Simulation summary

compound; space group; theory; remark; result
cubic IrNaRb2O6; Fm-3m; DFT (r2SCAN); -; ΔHf -1.1 eV per atom
hexagonal strontium telluride; P63/mmc; DFT-PBE; -; ΔHf -1.7 eV per atom
BeGa2S4; I-4; DFT (r2SCAN); -; "mh* along the heaviest direction 1.08 m_e; density of states effective mass of holes mdh 2.66 m_e; separation ΔE between the top valence band and the next lower band at the hole band edge 0.00 eV; minimum splitting between the top two valence bands near the VBM 0.00 eV"
triclinic TaTe2Br6; P-1; DFT (r2SCAN); -; magnetic moment 0.0 Bohr magnetons per atom
tetragonal Cd2Cs3F7; P4/mmm; hybrid DFT (HSE06); -; calculated electronic band gap 5.7 eV
tetragonal ordered Cs0.2K0.8Br; P4/nmm; r²SCAN+rVV10; -; V/N 38 A^3/atom
orthorhombic BeNiMo; Cmcm; DFT (r2SCAN); -; "modulus of rigidity 121 GPa; tensile modulus 311 GPa"
monoclinic Y2TlCsTe4; P2/m; hybrid DFT (HSE06); -; calculated direct band gap 1.81 eV
tetragonal calcium iodide; I41/amd; r²SCAN+rVV10; -; magnetic moment 0.0 Bohr magnetons per atom
tetragonal MnKTe2; I-4m2; DFT (r2SCAN); -; V/N 34 A^3/atom
tetragonal IrAgF8; P4/nmm; DFT-PBE; -; "volumetric mass density 3.22 g/cm^3; energy above the lowest-energy combination of other phases 15 meV/atom; energy of cohesion 3.29 eV per atom; density of states at the Fermi level 0.52 per eV per atom"
RuRh4Ga5; P4/m; DFT (r2SCAN); -; ΔHf -0.7 eV per atom
tetragonal BeEuSiO4; I-4; r²SCAN+rVV10; -; "volumetric mass density 4.88 g/cm^3; energy of cohesion 6.40 eV per atom"
tetragonal Mn2NaAsS; P4mm; DFT (r2SCAN); -; "energy of the lowest non-altermagnetic order relative to the lowest altermagnetic order -0.1 meV per magnetic atom; average altermagnetic spin splitting 0.319 eV; largest altermagnetic band splitting 0.77 eV"
tetragonal MnOF; I41/a; DFT (r2SCAN); -; "volumetric mass density 4.39 g/cm^3; energy above the lowest-energy combination of other phases 39 meV/atom; energy of cohesion 4.73 eV per atom"
trigonal Os5V3Si; P-31m; DFT (r2SCAN); -; magnetic moment 0.0 Bohr magnetons per atom
monoclinic FeMnRbS3; C2/c; r²SCAN+rVV10; -; V/N 24 A^3/atom
NdPtSb; P63mc; DFT-PBE; 4f moments left out; magnetic moment 0.0 Bohr magnetons per atom
orthorhombic NiOHF; Pmn21; r²SCAN+U; -; ΔHf -1.6 eV per atom
tetragonal SnBaAs2; I-42d; DFT-PBE; -; "volumetric mass density 5.19 g/cm^3; energy above the lowest-energy combination of other phases 75 meV/atom; energy of cohesion 3.33 eV per atom"
monoclinic BaMoP2O8; C2/m; DFT (r2SCAN); -; "volumetric mass density 4.12 g/cm^3; energy above the lowest-energy combination of other phases -15 meV/atom; energy of cohesion 5.69 eV per atom"
orthorhombic Nb4TaSi2B; Fmmm; DFT-PBE; -; "volumetric mass density 8.42 g/cm^3; energy above the lowest-energy combination of other phases 28 meV/atom; energy of cohesion 7.09 eV per atom; density of states at the Fermi level 0.23 per eV per atom"
Gd2Ir5SnB2; P4/mbm; DFT (r2SCAN); -; "modulus of rigidity 92 GPa; tensile modulus 242 GPa"
rhombohedral InNaS2; R-3m; hybrid DFT (HSE06); -; magnetic moment 0.0 Bohr magnetons per atom
tetragonal CdPdH; P4/mmm; DFT (r2SCAN); -; compression modulus 109 GPa
orthorhombic Ga2Pt5Fe; Cmmm; DFT (r2SCAN); -; "volumetric mass density 16.55 g/cm^3; energy above the lowest-energy combination of other phases 17 meV/atom; energy of cohesion 5.34 eV per atom; density of states at the Fermi level 0.27 per eV per atom"
TlPo2O6; Immm; DFT (r2SCAN); -; V/N 13 A^3/atom
monoclinic potassium orthovanadate; P21/m; DFT (r2SCAN); -; magnetic moment 0.0 Bohr magnetons per atom
cubic Eu3AsI3; I4132; r²SCAN+rVV10; -; V/N 36 A^3/atom
usovite-type Fe2CuCaBa2F14; -; r²SCAN+U; -; "volumetric mass density 4.58 g/cm^3; energy above the lowest-energy combination of other phases -4 meV/atom"
triclinic VCoO3; P-1; DFT (r2SCAN); -; "volumetric mass density 5.33 g/cm^3; energy above the lowest-energy combination of other phases 17 meV/atom"
hexagonal ordered Cs0.5Rb0.5NiI3; P63/mmc; r²SCAN+rVV10; -; ΔHf -0.9 eV per atom